DFT results

Crystal; Space group; Functional; Result
rubidium calcium hafnium telluride (Rb₂CaHfTe₄); No. 10; r2SCAN+rVV10; "theoretical direct band gap 0.63 eV; theoretical electronic band gap Eg with SOC included 0.45 eV"
SrGa₂As₂O₇; No. 155; HSE06 hybrid DFT; "theoretical direct band gap 5.52 eV; theoretical electronic band gap Eg with SOC included 5.38 eV"
C₁₂H₆N₄; No. 15; HSE06 hybrid DFT; "theoretical direct band gap 5.04 eV; theoretical electronic band gap Eg with SOC included 5.04 eV"
C16H26Cl2N2O16; P-1; r2SCAN+rVV10; theoretical direct band gap 3.09 eV
C₃₀H₁₄F₁₀; No. 2; HSE06 hybrid DFT; "theoretical direct band gap 2.03 eV; theoretical electronic band gap Eg with SOC included 1.86 eV"
AlP₃O₉ (aluminum metaphosphate); No. 165; HSE06 hybrid DFT; "theoretical direct band gap 7.79 eV; theoretical electronic band gap Eg with SOC included 7.76 eV"
rubidium protactinium uranium nitride (Rb₃Pa₂UN₆); No. 12; HSE06 hybrid DFT; theoretical direct band gap 2.93 eV
TlCu(BF₄)₂; No. 148; HSE06 hybrid DFT; "theoretical direct band gap 3.77 eV; theoretical electronic band gap Eg with SOC included 3.51 eV; theoretical smallest same-k valence-to-conduction gap with SOC 3.51 eV"
potassium rhodium oxide (K₃RhO₄); No. 2; r2SCAN meta-GGA; theoretical direct band gap 1.03 eV
Sr₂V₃O₈(OH); No. 11; HSE06 hybrid DFT; theoretical direct band gap 3.16 eV
Ba₃TeO₆ (barium orthotellurate); No. 148; HSE06 hybrid DFT; "theoretical direct band gap 5.48 eV; theoretical electronic band gap Eg with SOC included 5.20 eV; theoretical smallest same-k valence-to-conduction gap with SOC 5.48 eV"
LaMg2CrH8; P-3m1; HSE06 hybrid DFT; theoretical direct band gap 1.95 eV